DFT results

We ran MVS on a 2D sheet of tetragonal CuTlS (space group #129) (1 ML) and found that its ionization potential (IP) is 3.8 eV.

When the (010) facet of orthorhombic AgNa$_{2}$Cl$_{3}$ (space group #71) (t$_{film}$ = 11.1 Å) is calculated with r²SCAN, the ionization potential (IP) is 5.8 eV.

We ran rev-vdW-DF2 on a sheet of TlAsS2 (space group P-1) (1 layer) and found that its ionization potential (IP) is 5.1 eV.

We ran r²SCAN on the $\mathrm{Sn_{Zn}}$ (q = 0) defect in a sheet of ZnSnSeTe (36 atoms/cell) (remark: doubtful) and found that its ionization potential (IP) is 5.6 eV.

When the $\mathrm{Pt_{Ni}}$ defect in a sheet of nickel disulfide (1 of 8 replaced) is calculated with HSE, the ionization potential (IP) is 6.3 eV.

When a 2D sheet of trigonal Ac$_{2}$SiBr$_{2}$ (space group #164) (2-layer slab) is calculated with r2SCAN+D3(BJ)-ATM, the ionization potential (IP) is 4.7 eV.

When the (100) surface of AgBiSTe (space group P4/nmm) (4.7 Å film) is calculated with HSE, the ionization potential (IP) is 5.3 eV.

When a slab cut parallel to the (100) plane of potassium manganese fluoride (roughly 9 Å in thickness, outermost F sites occupied by Br) is calculated with r²SCAN, the ionization potential (IP) is 6.0 eV.

When the (11-20) surface of YInSe2 (space group R3m) (6.1 Å film) is calculated with EV93, the ionization potential (IP) is 4.0 eV.

When the $\mathrm{In_{Ga}}$ defect in a sheet of GaBNP (1 of 8 replaced) is calculated with GGA-PBEsol, the ionization potential (IP) is 5.4 eV.

We ran optPBE-vdW on the (010) surface of OsBiSe (space group P21/c) (12.8 Å film) and found that its ionization potential (IP) is 4.7 eV.

When the (100) facet of orthorhombic Cd$_{3}$Mg$_{2}$Se$_{2}$Te$_{3}$ (space group #44) (t$_{film}$ = 4.5 Å) is calculated with GGA-PBEsol, the ionization potential (IP) is 5.6 eV.

We ran r2SCAN+rVV10 on the (100) facet of orthorhombic silver indium selenide (space group #33) (t$_{film}$ = 14.6 Å) and found that its ionization potential (IP) is 5.8 eV.

We ran HSE on a sheet of MgMn2Cl6 (space group C2/m) (2 layers) (remark: not the ground state) and found that its ionization potential (IP) is 7.8 eV.

We ran HSE on the (10-10) facet of rhombohedral BiInCs$_{2}$I$_{6}$ (space group #148) (t$_{film}$ = 10.2 Å) and found that its ionization potential (IP) is 5.5 eV.

We ran mBEEF on the (100) facet of tetragonal GaIn$_{2}$PSb$_{2}$ (space group #119) (t$_{film}$ = 8.7 Å) and found that its ionization potential (IP) is 4.9 eV.

When the (11-20) facet of rhombohedral GdKS$_{2}$ (space group #166) (t$_{film}$ = 8.1 Å) is calculated with HSE, the ionization potential (IP) is 5.1 eV.

When the (100) surface of Mg2ZnN2 (space group C2/m) (13.9 Å film) is calculated with r2SCAN+D3(BJ)-ATM, the ionization potential (IP) is 4.3 eV.

When the (001) facet of orthorhombic Ag$_{2}$RaSiSe$_{4}$ (space group #23) (t$_{film}$ = 12.5 Å) is calculated with GGA-PBEsol, the ionization potential (IP) is 4.7 eV.

We ran GGA-PBEsol on the (010) facet of orthorhombic CuAgCs$_{2}$O$_{4}$ (space group #38) (t$_{film}$ = 10.4 Å) and found that its ionization potential (IP) is 3.6 eV.

When the (110) facet of cubic SnPo (space group #216) (t$_{film}$ = 12.7 Å) is calculated with GGA-PBEsol, the ionization potential (IP) is 4.6 eV.

We ran GGA-PBEsol on the (010) surface of EuH2 (space group Pnma) (7.3 Å film) and found that its ionization potential (IP) is 2.0 eV.

We ran HSE on the (001) surface of AlVO4 (space group C2/m) (12.1 Å film) and found that its ionization potential (IP) is 8.2 eV.

When the (010) facet of orthorhombic sodium peroxide (space group #71) (t$_{film}$ = 9.7 Å) is calculated with GGA-PBEsol, the ionization potential (IP) is 3.7 eV.

When the (010) facet of monoclinic Al$_{3}$In$_{2}$PAs$_{4}$ (space group #8) (t$_{film}$ = 4.1 Å) is calculated with GGA-PBEsol, the ionization potential (IP) is 5.5 eV.

We ran GGA-PBEsol on the (100) facet of tetragonal AlInCu$_{2}$Te$_{4}$ (space group #121) (t$_{film}$ = 9.1 Å) and found that its ionization potential (IP) is 4.6 eV.

We ran HSE on the (100) surface of In2GaAl2Sb5 (space group I-4m2) (4.5 Å film) and found that its ionization potential (IP) is 5.2 eV.

When the (11-20) facet of trigonal Y$_{2}$Cs$_{2}$S$_{3}$Te (space group #156) (t$_{film}$ = 6.2 Å) is calculated with HSE, the ionization potential (IP) is 4.1 eV.

When the (100) facet of tetragonal RaLi$_{2}$GeSe$_{4}$ (space group #121) (t$_{film}$ = 10.5 Å) is calculated with GGA-PBEsol, the ionization potential (IP) is 5.7 eV.

When the (010) facet of orthorhombic Ge$_{3}$Si (space group #25) (hydrogen-terminated film, 19.5 Å thick) is calculated with HSE12s, the ionization potential (IP) is 4.5 eV.

We ran HSE06+D3 on a 2D sheet of monoclinic W$_{2}$S$_{3}$Te (space group #10) (1 ML) (remark: doubtful) and found that its ionization potential (IP) is 5.2 eV.

We ran r2SCAN+SOC on the (110) facet of cubic RhTlFr$_{2}$F$_{6}$ (space group #225) (t$_{film}$ = 9.8 Å) and found that its ionization potential (IP) is 5.0 eV.